Calculated properties

## surface-hydroxylated m-ZrO2(-111) (4.5 OH_br/nm²), Si atom (in Cl2HSi; bonded to H and 2 Cl, and to 2 O of the surface) of reacted SiHCl3 (split into Cl2HSi (on O and Zr) and Cl (on Zr)), adsorbate coverage of 0.75 per nm²
HSE06 ΔSCF on r2SCAN+rVV10 geometries results
remark: its lab check passed, but had no case like this; other products may be lower
core-level Si 2p3/2 binding energy (from the vacuum level of the adsorbate-free surface, calibrated to one measured line): 107.17 eV

## clean β-Si3N4(10-10) surface
HSE06 ΔSCF on r2SCAN+rVV10 geometries results
remark: its lab check passed, but had no case like this
core-level Si 2p3/2 binding energy (interior line, about 2 Å deep, from the vacuum level, calibrated to one measured line): 107.44 eV
core-level N 1s binding energy (interior line, about 2 Å deep, from the vacuum level, calibrated to one measured line): 403.59 eV

## clean Si(100)-p(2×2) with buckled dimers, surface Si atom (bonded to 3 Si, and to C of the adsorbate; 0.4 Å below the adsorbate-free surface's top heavy atom) beside intact adsorbed Co(CO)3(NO), adsorbate coverage of 0.85 per nm²
PBEsol ΔSCF on r2SCAN+rVV10 geometries results
remark: its lab check passed, but had no case like this
core-level Si 2p3/2 binding energy (from the vacuum level of the adsorbate-free surface, calibrated to one measured line): 104.65 eV
core-level Si 2p3/2 binding-energy shift (relative to the substrate's own line): 0.31 eV

## bare C54-phase TiSi2(001), surface Si atom (bonded to H, Si and 4 Ti; level with the adsorbate-free surface's top heavy atom) beside reacted HBr (split into Br (on Ti) and H (on Si and Ti)), adsorbate coverage of 0.64 per nm²
r2SCAN ΔSCF on r2SCAN+rVV10 geometries results
remark: its lab check passed, but had no case like this; the thin slab distorts; the surface is metastable, as it has a lower form; other products may be lower
core-level Si 2p3/2 binding energy (from the Fermi level, calibrated to one measured line): 99.50 eV
core-level Si 2p3/2 binding-energy shift (relative to the substrate's own line): 0.52 eV
initial-state part of the Si 2p3/2 shift (relative to the substrate's own line): 0.62 eV
final-state (screening) part of the Si 2p3/2 shift (relative to the substrate's own line): -0.10 eV

## amorphous InGaZnO4 surface at a coverage of 6.9 OH per nm², Si atom (in H8NSi3; bonded to 3 H and N; one of 2 alike) of reacted trisilylamine (split into H8NSi3 (on O) and H (on Ga)), adsorbate coverage of 0.86 per nm²
HSE06 ΔSCF on r2SCAN+rVV10 geometries results
remark: its lab check passed, but had no case like this; one small patch, and a learned potential made the glass; the surface is metastable, as it has a lower form; other products may be lower
core-level Si 2p3/2 binding energy (from the vacuum level of the adsorbate-free surface, calibrated to one measured line): 105.97 eV

## Mo(110)-(2×1)-O (θ = 1/2, 3-fold hollow sites), Si atom (bonded to 2 H, and to 3 Mo of the surface) of intact adsorbed Si2H6, adsorbate coverage of 0.89 per nm²
RPBE ΔSCF on r2SCAN+rVV10 geometries results
remark: its lab check passed, but had no case like this; partly dissociated, with a bond stretched by over 18%
core-level Si 2p3/2 binding energy (from the Fermi level, calibrated to one measured line): 99.47 eV

## SiO2 (amorphous, dried, strained and exposed Si, free OH: 1.4/nm²), surface Si atom (bonded to 4 O, and to N of the adsorbate; 1.4 Å below the adsorbate-free surface's top heavy atom) beside intact adsorbed trimethyl(pyrrolidino)silane, adsorbate coverage of 0.69 per nm²
HSE06 ΔSCF on r2SCAN+rVV10 geometries results
remark: its lab check passed, but had no case like this; one small patch, and a learned potential made the glass; the surface is metastable, as it has a lower form
core-level Si 2p3/2 binding energy (from the vacuum level of the adsorbate-free surface, calibrated to one measured line): 109.16 eV
core-level Si 2p3/2 binding-energy shift (relative to the substrate's own line): 0.31 eV

## Ir(111), with a quarter layer of O in fcc hollows (2×2), Si atom (in ClSi; bonded to Cl, and to O and 2 Ir of the surface) of reacted SiH3Cl (split into ClSi (on Ir and O), 2 × H (on Ir) and OH (with O from the slab, with no bond to the surface)), coverage 0.98 per nm²
r2SCAN ΔSCF on r2SCAN+rVV10 geometries results
remark: its lab check passed, but had no case like this; other products may be lower
core-level Si 2p3/2 binding energy (from the Fermi level, calibrated to one measured line): 100.97 eV